[TM] hexagonal Ba1 Ca1 H1 N1 in P63mc, hexagonal (remark: doubtful): hole effective mass (harmonic mean over directions) = 1.832 mₑ
[BEEF-vdW] triclinic C10H22 in P-1, triclinic, pressure: 1 GPa (remark: doubtful): hole effective mass (harmonic mean over directions) = 1.471 mₑ
[GGA-PBEsol] tetragonal Al1 B4 N5 in I-4m2, tetragonal, -0.5% (100) biaxial strain (remark: doubtful): hole effective mass (harmonic mean over directions) = 0.959 mₑ
[r²SCAN-L] orthorhombic O4 Sn1 V1 in Pmc21, orthorhombic (remark: doubtful): hole effective mass (harmonic mean over directions) = 3.559 mₑ
[vdW-DF-cx] PbGe2F6 in C2/m: hole effective mass (harmonic mean over directions) = 1.345 mₑ
[r2SCAN meta-GGA] trigonal Ac1 Li2 Na1 P2 in P-3m1, trigonal: hole effective mass (harmonic mean over directions) = 0.456 mₑ, optical transition energy (median) = 4.348 eV
[r²SCAN+D3(BJ)] monoclinic C4H4N8O2 in P21/c, monoclinic, uniaxially strained by -2.4% along [001]: hole effective mass (harmonic mean over directions) = 2.847 mₑ, strain energy = 0.051 meV atom⁻¹, σ (uniaxial, tension positive) = -0.071 GPa
[TPSS] tetragonal ordered PbMo0.5W0.5O4 in I-4, tetragonal, in the Ba2MoWO8 lattice (remark: doubtful): hole effective mass (harmonic mean over directions) = 1.898 mₑ
[r2SCAN meta-GGA] monoclinic C4H9N5 in C2/c, monoclinic, -1.5% (001) biaxial strain (remark: doubtful): hole effective mass (harmonic mean over directions) = 3.525 mₑ
[r2SCAN meta-GGA] α-cristobalite SiO2 in P41212, tetragonal: hole effective mass (harmonic mean over directions) = 1.942 mₑ
[TASK] 4H-SiC in P63mc, hexagonal: hole effective mass (harmonic mean over directions) = 0.594 mₑ [expt.: hole mass = 1 m_e (4H, density-of-states)]
[TASK] monoclinic C22H14N2 in P21/c, monoclinic, pressure: 2 GPa (remark: doubtful): hole effective mass (harmonic mean over directions) = 2.276 mₑ
[r²SCAN+D3(BJ)-ATM] monoclinic C6H14N2 in P21/c, monoclinic: hole effective mass (harmonic mean over directions) = 2.269 mₑ
[GGA-PBEsol] orthorhombic Na1 S4 Sc1 Sn1 in Imma, orthorhombic (remark: doubtful): hole effective mass (harmonic mean over directions) = 1.002 mₑ
[HSE06 hybrid DFT] monoclinic Ba1 Cl1 S1 in C2/m, monoclinic (remark: doubtful: two programs disagree under PBEsol): hole effective mass (harmonic mean over directions) = 3.070 mₑ
[rVV10] monoclinic C10H8N2 in P21/c, monoclinic, ε = +3% along [001], all other strain components zero (remark: doubtful): hole effective mass (harmonic mean over directions) = 3.695 mₑ